First-principles data

formula, system, theory, remark, result
clean Cu(111), "ordered monolayer of the thiol C6H5F9S (R-SH → RS* + ½ H2, R = 1H,1H,2H,2H-perfluorohexyl), 2.6 × 10¹⁴ molecules/cm², 1 per cell", rev-vdW-DF2, this kind of calculation missed its lab check; without the metal adatoms that real thiolates bind, "coating thickness t (highest atom of the surface before coating to highest atom of the monolayer, H ignored) 7.6 Å"
"wurtzite Al0.67Sc0.33N doped with Hf (6.25% of cation sites), charge-compensated by cation vacancies (2.08% of cation sites)", "relaxed lattice parameters and positions (zero stress), one Al28Sc16Hf3N48 SQS, no configurational averaging", r2SCAN+rVV10, this method missed its lab check, electromechanical coupling coefficient k_t² 23.3 %